DFT results

DD-RSH-CAM run on Ba2OSe (Pmn21), interstitial H finished: ε(1+/1−) − Ev = 2.80 eV, Ec − ε(1+/1−) = 0.84 eV
r2SCAN+rVV10 with HSE06 band edges run on CsOH·3H2O (P21/c), O vacancy, site 4e at 0.3 0.53 0.11 (remark: further charges may be stable) finished: ε(2+/0) − Ev = 3.91 eV, Ec − ε(2+/0) = 2.60 eV
r2SCAN with HSE06 band edges run on monoclinic As1 F1 Hg2 O4 (C2/c), Co substitutional on Hg, Wyckoff site 8f, x = 0.15, y = 0.39, z = 0.84 finished: ε(1+/0) − Ev = 1.39 eV, Ec − ε(1+/0) = 0.82 eV
HSE06 run on tetragonal Be1 Ge2 N4 Zn1 (I-4), C substitutional on N finished: ε(1+/0) − Ev = 0.02 eV, Ec − ε(1+/0) = 3.80 eV, ε(0/1−) − Ev = 1.48 eV, Ec − ε(0/1−) = 2.34 eV
r2SCAN with HSE06 band edges run on monoclinic O8 Sn1 Sr1 V2 (C2/c), Sn vacancy defect (remark: further charges may be stable) finished: ε(0/1−) − Ev = 1.91 eV, Ec − ε(0/1−) = 2.94 eV, ε(1−/2−) − Ev = 2.88 eV, Ec − ε(1−/2−) = 1.98 eV, ε(2−/4−) − Ev = 3.24 eV, Ec − ε(2−/4−) = 1.62 eV
r2SCAN with HSE06 band edges run on HfO2 (Pca21), interstitial As finished: ε(1−/3−) − Ev = 3.90 eV, Ec − ε(1−/3−) = 2.18 eV
r2SCAN+rVV10 with HSE06 band edges run on Ba2BiInS5 (Cmc21), Bi on Ba's site, site 4a at 0 0.11 0 finished: ε(1+/0) − Ev = 1.91 eV, Ec − ε(1+/0) = 0.37 eV
HSE06 run on h-BN (P63/mmc), complex of a Be substitutional on B and a B antisite on the N site (remark: B_N–Be_B(+1) may not be converged) finished: ε(1+/0) − Ev = 1.83 eV, Ec − ε(1+/0) = 3.72 eV
HSE06 run on trigonal Ba3 Nb2 O9 Zn1 (P-3m1), F substitutional on O, 6i site at (0.17, 0.83, 0.68) (remark: further charges may be stable) finished: ε(1+/0) − Ev = 4.04 eV, Ec − ε(1+/0) = 0.31 eV
r2SCAN with HSE06 band edges run on rhombohedral Mg3 O6 W1 (R-3), N substitutional on O, Wyckoff site 18f, x = 0.02, y = 0.19, z = 0.89 (remark: further charges may be stable) finished: ε(3+/2+) − Ev = 0.80 eV, Ec − ε(3+/2+) = 4.00 eV, ε(2+/1+) − Ev = 1.79 eV, Ec − ε(2+/1+) = 3.02 eV, ε(1+/1−) − Ev = 1.85 eV, Ec − ε(1+/1−) = 2.95 eV
HSE06 run on BaGeOF4 (Pbcm), Sb on Ge's site finished: ε(1+/1−) − Ev = 4.05 eV, Ec − ε(1+/1−) = 2.22 eV
r2SCAN with HSE06 band edges run on orthorhombic Ca2 Hf1 O4 (Pbam), N substitutional on O, 4g (0.23, 0.04, 0) finished: ε(0/1−) − Ev = 2.01 eV, Ec − ε(0/1−) = 3.46 eV